We ran DFT (r2SCAN) on PaO(PO₄) in No. 15 and found that its formation energy is -3.2 eV per atom.

We ran DFT (r2SCAN) on BaPtIn₂Sn in No. 107 and found that its formation energy is -0.7 eV per atom.

When Li₄MgPt₂In in No. 115 is calculated with DFT (r2SCAN), the formation energy is -0.6 eV per atom.

We ran r2SCAN+rVV10 on C₈H₈ClCuN₂ in No. 2 and found that its formation energy is -0.1 eV per atom.

When YbCu₃Mn₄O₁₂ in No. 204 is calculated with r2SCAN+U, the formation energy is -1.8 eV per atom.

When La2TiPd4Sb3 in P-4m2 is calculated with DFT (r2SCAN), the formation energy is -0.9 eV per atom.

When Na3Y2MnO6 in C2/m is calculated with r2SCAN+U, the formation energy is -2.7 eV per atom.

When Rb₂Nb₃Br₉ in No. 12 is calculated with r2SCAN+rVV10, the formation energy is -1.4 eV per atom.

We ran DFT (r2SCAN) on Ni₄ZnIn in No. 12 and found that its formation energy is 0.0 eV per atom.

When MoMnRh6 in P4/mmm is calculated with DFT (r2SCAN), the formation energy is -0.3 eV per atom.

When Y₂MoCoSi₂C in No. 8 is calculated with DFT (r2SCAN), the formation energy is -0.6 eV per atom.

When Ca₃ZrTa₃N₈ in No. 166 is calculated with DFT (r2SCAN), the formation energy is -1.4 eV per atom.

When ZrRuAl in Pnma is calculated with DFT (r2SCAN), the formation energy is -0.7 eV per atom.

When Ga₃Sn(BO₃)₄ in No. 155 is calculated with DFT (r2SCAN), the formation energy is -2.2 eV per atom.

When La₂Mg₂Ru in No. 139 is calculated with DFT (r2SCAN), the formation energy is -0.1 eV per atom.

We ran DFT (r2SCAN) on ZrTiAsP in P-6m2 and found that its formation energy is -1.4 eV per atom.

When CsBiBeCl6 in P3 is calculated with r2SCAN+rVV10, the formation energy is -1.6 eV per atom.

We ran DFT (r2SCAN) on VMnCoAl in No. 99 and found that its formation energy is -0.3 eV per atom.

When Co₃Rh in No. 194 is calculated with DFT (r2SCAN), the formation energy is 0.0 eV per atom.

When SmRe4Si2 in P42/mnm is calculated with DFT (r2SCAN), the formation energy is -0.5 eV per atom.

When UI₂Cl in No. 63 is calculated with r2SCAN+rVV10, the formation energy is -1.6 eV per atom.

When SrAu₂Sb₂ in No. 11 is calculated with r2SCAN+rVV10, the formation energy is -0.6 eV per atom.

We ran DFT (r2SCAN) on La6IrAu2 in P21/c and found that its formation energy is -0.6 eV per atom.

We ran DFT (r2SCAN) on Sr₂Pd₂ZnAl in No. 72 and found that its formation energy is -0.6 eV per atom.

When Ca₂Ni₃Ge in No. 166 is calculated with DFT (r2SCAN), the formation energy is -0.3 eV per atom.

We ran DFT (r2SCAN) on Cs₂Pu₃O₈(SeO₃)₂ in No. 2 and found that its formation energy is -2.2 eV per atom.

When BaRu4Si4 in P42/n is calculated with DFT (r2SCAN), the formation energy is -0.6 eV per atom.

When MgInVS₄ in No. 74 is calculated with DFT (r2SCAN), the formation energy is -1.2 eV per atom.

When PrCu2In in Fm-3m is calculated with DFT (r2SCAN), the formation energy is -0.3 eV per atom.

When K2NaErBr6 in P21/c is calculated with r2SCAN+rVV10, the formation energy is -2.0 eV per atom.

Experiment gives MgSiO3 (enstatite, Pbca) a formation enthalpy of -1549 kJ/mol (298 K). We ran DFT (r2SCAN) on HT-clinoenstatite MgSiO₃ and found that its formation energy is -3.1 eV per atom.

We ran DFT (r2SCAN) on Mg₂PtZn₆ in No. 12 and found that its formation energy is -0.3 eV per atom.